DFT results

LDA run on ordered Ga0.5Al0.5As0.25P0.75 (Pm, no. 6) finished: ΔE_mix vs. Pmc21 GaAlAs2 and Pmc21 GaAlP2 = 3.662 meV/atom
MACE-MPA-0 (machine-learned potential) run on ordered Ga0.5Al0.5As0.75P0.25 (Pm, no. 6) finished: ΔE_mix vs. Pmc21 GaAlAs2 and Pmc21 GaAlP2 = 2.109 meV/atom